In-Ga-Zn oxide (amorphous, 1:2:1 metal atomic ratio), O atom (bonded to 2 In, 1 Ga and 1 Zn; 3.78 Å from the defect) at interstitial H (charge -1; as a hydroxyl; nearest metals Ga at 2.5 Å, Ga at 2.5 Å, Ga at 2.8 Å, In at 2.8 Å and In at 3.0 Å) by LAK on r2SCAN geometries (remark: such values missed their lab check; a learned potential made the glass; it may ionize in a larger cell; metals trap two of the electrons, and in HSE06 such forms are almost never as stable as charge +1; includes a lasting rearrangement of the glass) -> ¹⁷O quadrupole coupling constant (C_Q) -2.06 MHz
non-crystalline InGaZnO4, O atom (bonded to 1 Ga and 2 Zn; to 1 In, 1 Ga and 1 Zn without the defect; 3.83 Å from the defect) at an O vacancy with one H 2.3 Å away (charge -1; as H on metal; the missing O was bonded to 1 In and 2 Ga; the metals nearest to the vacant site are Ga at 1.5 Å, Zn at 1.6 Å, Zn at 2.3 Å, Ga at 2.5 Å and Ga at 3.0 Å) by r2SCAN (remark: such values missed their lab check; a learned potential made the glass; metals trap two of the electrons, and in HSE06 such forms are almost never as stable as charge +1) -> ¹⁷O quadrupole coupling constant (C_Q) 4.51 MHz, asymmetry ηQ of the quadrupole coupling tensor 0.75
a-In-Ga-O (cation ratio In:Ga = 1:5), O atom (bonded to 4 Ga at 1.90 to 2.08 Å), defect-free, melt-quenched sample 7 by LAK on r2SCAN geometries (remark: such values missed their lab check; a learned potential made the glass) -> ¹⁷O quadrupole coupling constant (C_Q) 2.15 MHz
a-Ga-Zn-O (cation ratio Ga:Zn = 1:2), O atom (bonded to 1 Ga and 2 Zn; 2.82 Å from the defect) at an O vacancy holding one H (charge +1; as H on metal; the missing O was bonded to 1 Ga and 2 Zn; nearest metals Ga at 1.8 Å, Zn at 1.9 Å, Zn at 2.4 Å, Zn at 3.3 Å and Zn at 3.4 Å) by LAK on r2SCAN geometries (remark: such values missed their lab check; a learned potential made the glass) -> ¹⁷O quadrupole coupling constant (C_Q) 4.28 MHz
a-In-Ga-O (cation ratio In:Ga = 2:1), O atom (bonded to 3 In; 2.39 Å from the defect) at interstitial H (charge -1; as H on metal; nearest metals In at 1.8 Å, In at 1.8 Å, Ga at 3.0 Å, Ga at 3.1 Å and In at 3.3 Å) by LAK on r2SCAN geometries (remark: such values missed their lab check; a learned potential made the glass; usually not the lowest form at this charge) -> ¹⁷O quadrupole coupling constant (C_Q) 5.82 MHz
In-Ga-Zn oxide (amorphous, 4:1:1 metal atomic ratio), O atom (bonded to 1 In, 1 Ga and 1 Zn; to 2 In, 1 Ga and 1 Zn without the defect; 2.54 Å from the defect) at an O vacancy with one H 4.0 Å away (charge -1; as H on metal; the missing O was bonded to 4 In; the metals nearest to the vacant site are In at 1.7 Å, In at 1.9 Å, In at 2.0 Å, Zn at 3.7 Å and Ga at 3.8 Å) by HSE06 on r2SCAN geometries (remark: such values missed their lab check; a learned potential made the glass; metals trap two of the electrons, and in HSE06 such forms are almost never as stable as charge +1) -> ¹⁷O quadrupole coupling constant (C_Q) 4.89 MHz
a-In-Ga-O (cation ratio In:Ga = 1:1), O atom (bonded to 1 In and 2 Ga at 1.88 to 2.26 Å) (the lower in coupling of 2 such), defect-free, melt-quenched sample 5 by LAK on r2SCAN geometries (remark: such values missed their lab check; a learned potential made the glass) -> ¹⁷O quadrupole coupling constant (C_Q) 2.98 MHz
amorphous In-Ga oxide (In:Ga = 1:2), O atom (bonded to 1 In and 2 Ga; 2.09 Å from the defect) at an O vacancy holding two H (charge +2; as one H on metal and a hydroxyl; the missing O was bonded to 2 In and 1 Ga; nearest metals Ga at 1.9 Å, In at 2.7 Å, Ga at 3.0 Å, Ga at 3.2 Å and In at 3.4 Å) by HSE06 on r2SCAN geometries (remark: such values missed their lab check; a learned potential made the glass) -> ¹⁷O quadrupole coupling constant (C_Q) 5.46 MHz
In-Ga-Zn oxide (amorphous, 3:2:1 metal atomic ratio), O atom (neighbours Ga at 1.90 Å (which has 4 O), In at 2.28 Å (5 O), In at 2.34 Å (6 O), In at 2.35 Å (5 O); 2.48 Å from the defect) at an O vacancy (charge 0; the missing O was bonded to 4 In; nearest metals In at 1.7 Å, In at 2.1 Å, In at 2.1 Å, In at 2.3 Å and Ga at 3.3 Å) by HSE06 on r2SCAN geometries (remark: such values missed their lab check; a learned potential made the glass) -> ¹⁷O quadrupole coupling constant (C_Q) -2.03 MHz, asymmetry ηQ of the quadrupole coupling tensor 0.26
In-Ga-Zn oxide (amorphous, 2:3:1 metal atomic ratio), O atom (bonded to 1 In, 1 Ga and 2 Zn at 1.88 to 2.11 Å), defect-free, melt-quenched sample 7 by LAK on r2SCAN geometries (remark: such values missed their lab check; a learned potential made the glass) -> ¹⁷O quadrupole coupling constant (C_Q) -1.32 MHz
a-In-Zn-O (cation ratio In:Zn = 2:1), O atom (bonded to 3 In and 1 Zn; 3.75 Å from the defect) at interstitial H (charge -1; as a hydroxyl; nearest metals Zn at 2.2 Å, In at 2.3 Å, In at 2.4 Å, In at 2.6 Å and Zn at 2.7 Å) by r2SCAN (remark: such values missed their lab check; a learned potential made the glass; it may ionize in a larger cell; metals trap two of the electrons, and in HSE06 such forms are almost never as stable as charge +1; includes a lasting rearrangement of the glass) -> ¹⁷O quadrupole coupling constant (C_Q) 2.05 MHz, asymmetry ηQ of the quadrupole coupling tensor 0.39
amorphous In-Zn oxide (In:Zn = 1:1), O atom (bonded to 2 In and 1 Zn; 2.58 Å from the defect) at interstitial H (charge -1; as a hydroxyl; nearest metals Zn at 2.6 Å, Zn at 2.6 Å, In at 2.7 Å, In at 2.7 Å and Zn at 3.0 Å) by LAK on r2SCAN geometries (remark: such values missed their lab check; a learned potential made the glass; it may ionize in a larger cell; metals trap two of the electrons, and in HSE06 such forms are almost never as stable as charge +1; includes a lasting rearrangement of the glass) -> ¹⁷O quadrupole coupling constant (C_Q) -3.12 MHz